DFT results

Au_4 on Si(111) terminated with 1 ML CH3, counted as one CH3 per top Si atom, most stable configuration found, no reaction with the surface by rev-vdW-DF2 (remark: the same calculation in r2SCAN+rVV10 missed its lab check; may include a change of the surface itself) => binding energy per atom against isolated adatoms (positive if bound) 1.37 eV, energy to detach one atom as an isolated adatom 2.12 eV, energy per atom relative to the bulk metal 1.57 eV, binding energy per atom against free atoms (positive if bound) 1.80 eV, energy to split into adsorbed clusters of 2 and 2 atoms 1.17 eV